Simulation summary

With r2SCAN, we obtain for a neutral hydrogen interstitial in InGa$_{3}$P$_{2}$As$_{2}$ [Pmm2] (32-atom cell) a calculated largest spacing between adjacent energy levels near the Fermi level of 0.930 eV and a calculated HOMO-LUMO gap of 0.000 eV. Calculations on a palladium substitutional on tin in ordered chalcopyrite zinc tin phosphide (1 in 8) with PBEsol+DMFT yield a long-time d-shell moment in the paramagnet (maximum over sites) of 0.050 Bohr magnetons and an instantaneous d-shell moment (maximum over sites) of 0.757 Bohr magnetons. With PBEsol, we obtain for the (100) surface of SrAu3Si2 [C2/m] (7.3 Å film) a surface formation energy of 0.84 J m-2. With mBEEF, we obtain for the neutral phosphorus vacancy (next to 3 Al and 1 Ga) in In$_{2}$GaAl$_{3}$P$_{6}$ [Pm] (24-atom cell) a calculated largest spacing between adjacent energy levels near the Fermi level of 0.421 eV and a calculated HOMO-LUMO gap of 0.000 eV. Calculations on V$_{2}$Co$_{2}$Zn [P4/mbm] with MACE-MPA-0 (machine-learned potential) yield an incompressibility of 165 GPa. With PBEsol, we obtain for the (100) surface of Cu2SnS3 [Cmc21] (17.0 Å film) a surface formation energy of 0.31 J m-2. Calculations on Zr2InGa2 [P4/mbm] with SOGGA11 yield a DOS near E$_{F}$ (about ±0.4 eV) of 0.529 states/eV per atom. With r2SCAN, we obtain for RhAg$_{8}$ [I4/mmm] a formation energy per atom of 0.08 eV atom⁻¹.